DFT results

When Zr$_3$TiSb$_2$As$_2$ in P3m1 is calculated with v2-sregTM, the DOS near E$_F$ (about ±0.4 eV) is 0.379 states/eV per atom.

When Nb2Si in I4/mcm is calculated with PET-OMat-S (machine-learned potential), the formation energy is -0.60 eV/atom.

We ran PET-OMat-S (machine-learned potential) on Cr substituting for B in Mg3BN3 in P63/mmc (1 in 8) and found that its ΔE$_{sub}$ is 4.28 eV.

We ran vdW-DF-C09 on ReCr$_2$O$_6$ (101) in P4$_2$/mnm (8.0 Å film) and found that its E$_{vac}$ − E$_{VBM}$ is 4.28 eV.

We ran r²SCAN on BaZn$_2$Al (11$\bar{2}$0) in R$\bar{3}$m (4.4 Å film) and found that its DOS near E$_F$ (about ±0.2 eV) is 0.472 states/eV per atom.

We ran rev-vdW-DF2 on RuPt$_4$Pd (110) in P4/mmm (7.7 Å film) and found that its E$_{vac}$ − E$_F$ is 5.71 eV.

We ran mBEEF on Ti$_3$Pd$_3$SiGe$_2$ in P$\bar{6}$2m and found that its computed energy gap is 0.00 eV.

We ran r²SCAN on the (11-20) surface of PbSnO3 in R-3 (8.2 Å film) and found that its E$_{vac}$ − E$_{VBM}$ is 6.48 eV.

We ran MACE-MPA-0 (machine-learned potential) on neutral interstitial C in ZrNb$_4$CrC$_6$ in P2/m (24-atom cell, from the pure elements) (remark: not the ground state) and found that its defect formation energy is 1.88 eV.

We ran SevenNet-0 (machine-learned potential) on Mg$_4$La$_2$PtPd (010) in Amm2 (10.7 Å film) and found that its surface energy σ is 0.71 J m⁻².

We ran PBEsol+DMFT on Ir substituting for Co in NbCo4Cu in F-43m (1 in 16) and found that its largest local d moment surviving at long times in the paramagnet is 0.472 μ_B and its largest instantaneous d-electron local moment is 1.757 μ_B.

We ran GGA-PBEsol on a film with its surfaces parallel to the (100) planes of ferric oxide (Fe$_2$O$_3$) (about 10 Å thick) and found that its E$_{vac}$ − E$_F$ is 4.61 eV.

When an In atom occupying a Zn lattice site (site 1 of 2) in Mg$_8$LaZn$_4$ in I4/mmm (1 in 16) is calculated with GGA-PBEsol (remark: doubtful), the DOS near E$_F$ (about ±0.4 eV) is 0.341 states/eV per atom.

When Ca$_4$Al$_2$N (110) in I4$_1$/amd (8.5 Å film) is calculated with LDA (remark: doubtful: it includes the strain energy of another functional's geometry), the surface energy σ is 1.02 J m⁻².

When V$_4$Mo (0001) in R$\bar{3}$m (8.7 Å film) is calculated with r²SCAN, the DOS near E$_F$ (about ±0.2 eV) is 1.330 states/eV per atom.

We ran r²SCAN on La$_5$Tl$_3$ in C2/c and found that its DOS near E$_F$ (about ±0.4 eV) is 0.975 states/eV per atom.

When the neutral Li interstitial in BaZrP$_2$ in R$\bar{3}$m (28-atom cell, from the pure elements) is calculated with r²SCAN, the defect formation energy is -0.21 eV.

We ran r2SCAN+rVV10 on Co$_2$S$_{25}$ in P1 (far pair) (remark: doubtful: it includes the strain energy of another functional's geometry) and found that its E(pair) − E(isolated defects) is -1.361 eV.

We ran r²SCAN on a neutral In antisite on the Ca site in Ca$_3$Pd$_2$In$_3$Ge in P31m (27-atom cell) and found that its mean outward NN displacement Δr around the defect is -0.073 angstrom and its displacement d$_{max}$ of the most displaced host atom is 0.208 angstrom.

When Sc$_2$BiS in R$\bar{3}$m is calculated with GGA-PBEsol, the bulk modulus K is 84 GPa.

We ran vdW-DF3-opt1 on an Ag atom occupying a Pd lattice site in Pd$_6$Cu$_2$B in Fm$\bar{3}$m (1 in 24) (remark: doubtful) and found that its DOS near E$_F$ (about ±0.4 eV) is 0.576 states/eV per atom.

When Rb$_3$ScBr$_6$ in R$\bar{3}$ is calculated with LDA, the computed maximum gap around the Fermi energy is 3.247 eV and the computed HOMO-LUMO gap is 3.247 eV.

We ran r²SCAN on a 2D sheet of Ge$_3$Te$_4$ in R$\bar{3}$m (2 layers) and found that its E$_{vac}$ − E$_F$ is 4.86 eV.

When Fe$_5$Pt$_2$PdNi$_2$ (110) in Pmmm (8.5 Å film) is calculated with HSE12s, the E$_{vac}$ − E$_F$ is 4.58 eV.